First-principles data

| Compound | System | Functional | Remark | Result |
|---|---|---|---|---|
| hydroxylated monoclinic HfO2(-111), with 2.3 terminal OH and 2.3 bridging OH per nm² | Br atom (bonded to Si, and to 2 Hf of the surface) of intact adsorbed SiBr4, coverage 0.76 per nm² | r²SCAN+rVV10 | partly dissociated, with a bond stretched by over 18%; at best metastable, as a reacted form is lower | length of the Br–Si bond 2.62 Å; minimum adsorbate–substrate bond length d(Br–Hf) 2.81 Å; longest Br–Hf(surf) bond length 3.34 Å; height above the topmost non-hydrogen atom of the adsorbate-free surface 0.5 Å |
| clean Mo(110) | Br atom (in BrSi; bonded to Si) of reacted SiBr4 (split into BrSi (on Mo) and 3 × Br (on Mo)), surface concentration Γ = 0.89 nm⁻² | r²SCAN+rVV10 | other products may be lower | length of the Br–Si bond 2.23 Å; height above the topmost non-hydrogen atom of the adsorbate-free surface 4.0 Å |